Crystal; Space group; Case; Functional; Result
monoclinic VNbO₃F; Cc; -; r2SCAN+U; energy of formation -2.90 eV/atom
orthorhombic AlGe₂AsO₈; Immm; -; r²SCAN; bulk modulus 241 GPa
orthorhombic AlZnSbTe; I2₁2₁2₁; -; r²SCAN; "density 4.87 g/cm³; cohesive energy 2.85 eV/atom"
monoclinic PdZn₄O₅; P2/m; -; DD-r2SCANH with spin-orbit coupling; theoretical band gap 1.96 eV
DyCu2Al2; I4/mmm; -; PBEsol; "density 6.83 g/cm³; states at Fermi level 0.49 per eV per atom"
trigonal Al₂AgKO₄; P-3m1; temperature: 300; Boltzmann equation in PET-MAD, on a structure that the potential relaxed and DFT didn't; "mean lattice thermal conductivity at 300 K by the Boltzmann equation in a learned potential 21.18 W/(m K); lattice thermal conductivity in its best direction at 300 K by the Boltzmann equation in a learned potential 26.47 W/(m K); lattice thermal conductivity in its worst direction at 300 K by the Boltzmann equation in a learned potential 10.61 W/(m K); ratio of the best direction's lattice thermal conductivity to the worst's at 300 K by the Boltzmann equation in a learned potential 2.49; mean lattice thermal conductivity with one isotope of each element at 300 K by the Boltzmann equation in a learned potential 21.78 W/(m K); mean width of the phonons, as a share of their frequency, at 300 K by the Boltzmann equation in a learned potential 1.23 %"
hexagonal WO₂; P-6m2; -; HSE06; "theoretical least direct gap 2.45 eV; theoretical band gap with spin-orbit coupling 1.70 eV"
tetragonal Ta₂TiO₄N₂; P4₂/mnm; -; HSE06; theoretical band gap 2.89 eV
TlPbZrTaO6; R3m; element: Zr; harmonic phonons in HSE06 (as a correction to r2SCAN's); "lowest optical phonon at Γ (negative if imaginary) by HSE06 -16 cm⁻¹; highest phonon at Γ without the LO shift by HSE06 853 cm⁻¹; lowest phonon among the waves that double the cell (negative if imaginary) by HSE06 -1 cm⁻¹; most imaginary phonon (negative, or 0 if there is none) by HSE06 -16 cm⁻¹; top of the phonon spectrum by HSE06 854 cm⁻¹"
trigonal Bi₂In; P-3m1; -; r2SCAN+rVV10; volume 31.5 Å³/atom
orthorhombic Cd₂HgTe₃; Cmc2₁; temperature: 600, bands: hse06, carriers: holes, doping: 19; perturbation theory (r2SCAN); electronic permittivity, as AMSET was given it 8.7
monoclinic Al₃Mn₂Ge; P2₁; -; r²SCAN; "density 5.13 g/cm³; cohesive energy 3.68 eV/atom; states at Fermi level 0.312 per eV per atom"